- P42/nmc-phase HfO2 whose cation sites are 6.25% Gd and whose O sites are 1.56% vacant, the vacancies compensating the dopant, lattice-matched to the polar phase's (001) plane under 0% biaxial strain, own minimum-energy orientation, cation disorder from a single Hf30Gd2O63 SQS: DFT-LDA (remark: not checked against measurements; the tetragonal cell is distorted, and is tetragonal only on average) intermediate pseudocubic lattice parameter 5.053 angstrom